Calculated properties

Cr₃Sn [Pm3̄n, No. 223] was studied in PBEsol, where its ν_H equals 0.308, its longitudinal sound velocity v_l (polycrystalline) equals 6.336 km/s, its transverse acoustic velocity v_T in polycrystalline form equals 3.336 km/s and its Debye temperature from elastic constants equals 469.4 K.
C15 LaIr₂ was studied in PBEsol+D3(BJ), where its ν_H equals 0.328, its longitudinal sound velocity v_l (polycrystalline) equals 4.462 km/s, its transverse acoustic velocity v_T in polycrystalline form equals 2.258 km/s and its Debye temperature from elastic constants equals 287.5 K.
Within PBEsol, NaBaCoH₆ [F4̄3m, No. 216] is found to have a ν_H of 0.304, a longitudinal sound velocity v_l (polycrystalline) of 4.116 km/s, a transverse acoustic velocity v_T in polycrystalline form of 2.184 km/s and a Debye temperature from elastic constants of 319.2 K.
TiCrIrZn [F-43m] was studied in PBEsol, where its ν_H equals 0.295, its longitudinal sound velocity v_l (polycrystalline) equals 5.442 km/s, its transverse acoustic velocity v_T in polycrystalline form equals 2.932 km/s and its Debye temperature from elastic constants equals 406.5 K.
TaRu₄Au [F4̄3m, No. 216] was studied in r²SCAN, where its ν_H equals 0.379, its longitudinal sound velocity v_l (polycrystalline) equals 5.042 km/s, its transverse acoustic velocity v_T in polycrystalline form equals 2.227 km/s and its Debye temperature from elastic constants equals 301.6 K.
Within PBEsol, Nb₇Ni [Im3̄m, No. 229] is found to have a ν_H of 0.347, a longitudinal sound velocity v_l (polycrystalline) of 5.534 km/s, a transverse acoustic velocity v_T in polycrystalline form of 2.677 km/s and a Debye temperature from elastic constants of 351.1 K.
K₂NbRuO₆ [Fm3̄m, No. 225] was studied in r²SCAN, where its ν_H equals 0.242, its longitudinal sound velocity v_l (polycrystalline) equals 8.389 km/s, its transverse acoustic velocity v_T in polycrystalline form equals 4.891 km/s and its Debye temperature from elastic constants equals 702.5 K.
TaW₂ [Fd3̄m, No. 227] was studied in PBEsol, where its ν_H equals 0.353, its longitudinal sound velocity v_l (polycrystalline) equals 4.706 km/s, its transverse acoustic velocity v_T in polycrystalline form equals 2.242 km/s and its Debye temperature from elastic constants equals 291.7 K.
Within PBEsol, Rb₂ScRuO₆ [Fm3̄m, No. 225] (keeping the K₂ScRuO₆ lattice) is found to have a ν_H of 0.263, a longitudinal sound velocity v_l (polycrystalline) of 7.256 km/s, a transverse acoustic velocity v_T in polycrystalline form of 4.115 km/s and a Debye temperature from elastic constants of 588.1 K.
Within r²SCAN, WNi₄Al [F4̄3m, No. 216] (keeping the WMn₄Al lattice) (remark: doubtful) is found to have a ν_H of 0.349, a longitudinal sound velocity v_l (polycrystalline) of 5.286 km/s, a transverse acoustic velocity v_T in polycrystalline form of 2.548 km/s and a Debye temperature from elastic constants of 368.8 K.
Cd₃SbI₃ [Pm3̄m, No. 221] was studied in optB88-vdW, where its ν_H equals 0.305, its longitudinal sound velocity v_l (polycrystalline) equals 3.149 km/s, its transverse acoustic velocity v_T in polycrystalline form equals 1.668 km/s and its Debye temperature from elastic constants equals 172.5 K.
Experiment gives Ni2GeO4 (Fd-3m) a longitudinal speed of sound of 7.14 km/s (spinel, polycrystal) and a transverse speed of sound of 3.93 km/s (spinel, polycrystal). Within PBEsol, Ni2GeO4 [Fd-3m] is found to have a ν_H of 0.338, a longitudinal sound velocity v_l (polycrystalline) of 7.077 km/s, a transverse acoustic velocity v_T in polycrystalline form of 3.501 km/s and a Debye temperature from elastic constants of 545.9 K.
Within r²SCAN, VNiSi [P6̄2m, No. 189] (remark: not the ground state) is found to have a ν_H of 0.241, a longitudinal sound velocity v_l (polycrystalline) of 7.543 km/s, a transverse acoustic velocity v_T in polycrystalline form of 4.408 km/s and a Debye temperature from elastic constants of 632.7 K.
L12 HfPt₃ [Pm3̄m, No. 221] was studied in r²SCAN, where its ν_H equals 0.294, its longitudinal sound velocity v_l (polycrystalline) equals 4.599 km/s, its transverse acoustic velocity v_T in polycrystalline form equals 2.484 km/s and its Debye temperature from elastic constants equals 327.3 K.
Within r²SCAN, IrAg₇ [Fm3̄m, No. 225] (keeping the IrPd₇ lattice) is found to have a ν_H of 0.391, a longitudinal sound velocity v_l (polycrystalline) of 4.906 km/s, a transverse acoustic velocity v_T in polycrystalline form of 2.079 km/s and a Debye temperature from elastic constants of 284.7 K.
Within PBEsol, Hf6SnSi [Pm-3] (on the lattice of Hf6WSi) is found to have a ν_H of 0.328, a longitudinal sound velocity v_l (polycrystalline) of 4.053 km/s, a transverse acoustic velocity v_T in polycrystalline form of 2.052 km/s and a Debye temperature from elastic constants of 255.7 K.
Within r²SCAN, ZrAu2Al [Fm-3m] is found to have a ν_H of 0.432, a longitudinal sound velocity v_l (polycrystalline) of 3.895 km/s, a transverse acoustic velocity v_T in polycrystalline form of 1.344 km/s and a Debye temperature from elastic constants of 173.5 K.
YWF₆ [Fm3̄m, No. 225] was studied in PBEsol, where its ν_H equals 0.381.
Within vdW-DF2, Cs₂TlAlCl₆ [Fm3̄m, No. 225] is found to have a ν_H of 0.351, a longitudinal sound velocity v_l (polycrystalline) of 3.333 km/s, a transverse acoustic velocity v_T in polycrystalline form of 1.595 km/s and a Debye temperature from elastic constants of 167.8 K.
Within r²SCAN, Mo₄CoRh [F4̄3m, No. 216] (keeping the Cr₄CoRh lattice) is found to have a ν_H of 0.372, a longitudinal sound velocity v_l (polycrystalline) of 8.245 km/s, a transverse acoustic velocity v_T in polycrystalline form of 3.719 km/s and a Debye temperature from elastic constants of 550.1 K.
K₂ScRuO₆ [Fm3̄m, No. 225] was studied in LDA, where its ν_H equals 0.259, its longitudinal sound velocity v_l (polycrystalline) equals 8.066 km/s, its transverse acoustic velocity v_T in polycrystalline form equals 4.601 km/s and its Debye temperature from elastic constants equals 663.4 K.
Within rev-vdW-DF2, Ga₂Se₂S [Cm, No. 8] (keeping the Sb₂Se₂S lattice) is found to have a ν_H of 0.222.
Within PBEsol, MoCr₄In [F4̄3m, No. 216] (keeping the MoCr₄Al lattice) is found to have a ν_H of 0.323, a longitudinal sound velocity v_l (polycrystalline) of 6.953 km/s, a transverse acoustic velocity v_T in polycrystalline form of 3.553 km/s and a Debye temperature from elastic constants of 510.9 K.
Within vdW-DF2, Sr₂LuFeO₆ [Fm3̄m, No. 225] is found to have a ν_H of 0.311, a longitudinal sound velocity v_l (polycrystalline) of 5.899 km/s, a transverse acoustic velocity v_T in polycrystalline form of 3.088 km/s and a Debye temperature from elastic constants of 430.8 K.